Computed values

* LaPd<sub>3</sub> (#194), hydrogen interstitial (H<sub>i</sub>): r²SCAN H–host binding energy for a single guest atom 0.51 eV, V(host + one H atom) − V(host) 3.8 Å3, total magnetic moment of the cell with one extra H atom relative to the pristine cell 0.00 μ_B
* Ti<sub>3</sub>Pt<sub>11</sub>H<sub>2</sub> (#21): r²SCAN calculated density 17.31 g/cm³, energy relative to competing phases 37 meV atom⁻¹, cohesive energy 5.75 eV per atom, electronic density of states at the Fermi level N(E<sub>F</sub>) 0.35 per eV per atom
* Tl<sub>2</sub>AlTeI<sub>3</sub> (#4): r2SCAN+rVV10 volume 39.1 A^3/atom
* silicon (111) functionalized with a 2:1 mixed monolayer of CN and iodine: VASP (HSE06) ionisation potential I<sub>p</sub> 7.70 eV, EA 6.53 eV
* ⅔ I + ⅓ OH on Si(111) at +1% strain: VASP (HSE06) ionisation potential I<sub>p</sub> 5.42 eV
* Au<sub>3</sub>In on the Au(111) substrate at a temperature of 300 °C and a pressure of 100 Pa: RPBE lowest ΔE for place exchange with the second layer 0.20 eV, ΔE‡(O + H) 0.59 eV, activation barrier for OH + H 0.26 eV
* Sr<sub>2</sub>AlVO<sub>6</sub> (#225): r2SCAN+rVV10 theoretical bandgap 1.53 eV
* monoclinic indium digermanate, (110) slab: band alignment in G0W0 (on r2SCAN's bands) quasiparticle ionisation energy (IE) from G_0W_0 9.28 eV, one-shot GW electron affinity at the most stable facet 4.73 eV